Computed values

1. a-In–Ga–Zn–O with cation ratio In:Ga:Zn = 1:4:1, O atom (bonded to 1 In and 2 Ga; 2.85 Å from the defect) at interstitial H (charge -1; as H on metal; nearest metals Ga at 1.6 Å, Ga at 2.1 Å, In at 3.1 Å, Ga at 3.3 Å and Ga at 3.4 Å): HSE06 on r2SCAN geometries (remark: such values missed their lab check; a learned potential made the glass; usually not the lowest form at this charge; includes a lasting rearrangement of the glass) ¹⁷O quadrupolar coupling constant C_Q 5.53 MHz
2. amorphous indium-gallium oxide (1:5 In:Ga), O atom (bonded to 3 Ga; 3.81 Å from the defect) at interstitial H (charge -1; as a hydroxyl; nearest metals Ga at 2.4 Å, Ga at 2.5 Å, Ga at 2.5 Å, Ga at 2.7 Å and Ga at 2.8 Å): LAK on r2SCAN geometries (remark: such values missed their lab check; a learned potential made the glass; metals trap two of the electrons, and in HSE06 such forms are almost never as stable as charge +1) ¹⁷O quadrupolar coupling constant C_Q 4.33 MHz